compound; space group; method; result; measured
Sr2Ti6O11N2; #8; r2SCAN; distance to the next valence band 0.44 eV; -
CsRb2IrBr6; #59; r²SCAN+rVV10; volume 38.9 Å³ per atom; -
Ti4ZnGa5; P4/m; r2SCAN; "electrons per atom (filled shells, Ti 3d) 3.0; band centre from the Fermi level (filled shells, Ti 3d) -1.49 eV; electrons per atom (filled shells, Zn 3d) 9.9; band centre from the Fermi level (filled shells, Zn 3d) -7.38 eV; electrons per atom (filled shells, Ga 4s) 1.1; band centre from the Fermi level (filled shells, Ga 4s) -6.64 eV"; -
GaRh2Se4; #227; r2SCAN; states at the Fermi level 0.18 per eV per atom; -
La3Ni4Si4; #71; r2SCAN; energy of formation -0.76 eV per atom; -
Pb7TeBr12; R-3; r²SCAN+rVV10; "nearest neighbours (Pb–Br) 3.01 Å; nearest neighbours (Pb–Te) 3.21 Å"; -
FeCm3O6; Cmc21; r²SCAN+U; "largest spin moment within a sphere 6.38 μB; best other order less best altermagnet -8.9 meV per magnetic atom"; -
lithium chromate; #148; r2SCAN; "shear modulus 17.6 GPa; Young's modulus 47.2 GPa; Poisson ratio 0.34; density 2.47 g/cm³; hydrostatic bulk modulus 50.0 GPa; universal anisotropy index 0.45"; density = 2.426 g/cm³ (phenacite structure)
disodium hydrogen phosphite; #14; r2SCAN; distance to the next valence band 0.00 eV; -
Co3Ru; P63/mmc; r2SCAN; "field gradient Vzz (Co) -0.20 ×10²¹ V/m²; field gradient's asymmetry (Co) 0.58; quadrupole coupling size (Co) 2.01 MHz; highest NQR line (Co) 0.416 MHz; field gradient Vzz (Ru) -0.87 ×10²¹ V/m²; field gradient's asymmetry (Ru) 0.00"; -
ordered Hg0.5Cd0.5At2; #115; r²SCAN shifted to the HSE06 gap + SOC; "refractive index at long wavelengths 2.73; electronic permittivity 7.48; refractive index at 589 nm 3.01; birefringence at long wavelengths 0.023; birefringence at 589 nm 0.064; onset of direct absorption at 1 per μm 0.81 eV"; -
Y6In2Al; #189; r2SCAN; "log moment slope with log volume 0.20; hydrostatic bulk modulus 54.0 GPa"; -
KGdZnTe3; #63; r²SCAN+rVV10; mean spins with what they induce (Gd) 7 μB; -
Pt2Cu3Zn8; #12; r2SCAN; "interband ε2 (0.5 eV) 111; interband ε2 (0.75 eV) 72; interband ε2 (1 eV) 48; interband ε2 (1.25 eV) 33; interband ε2 (1.5 eV) 22; interband ε2 (2 eV) 13"; -
HfZrRhIr; #216; r2SCAN; "interband ε2 (0.5 eV) 71; interband ε2 (0.75 eV) 32; interband ε2 (1 eV) 26; interband ε2 (1.25 eV) 19; interband ε2 (1.5 eV) 12; interband ε2 (2 eV) 6.2"; -
C10H22O4SeSn2; #2; r²SCAN+rVV10 shifted to the HSE06 gap; "refractive index at 589 nm (at 24° from c) 1.69; refractive index at 589 nm (at 29° from a) 1.71; refractive index at 589 nm (at 48° from b) 1.73"; -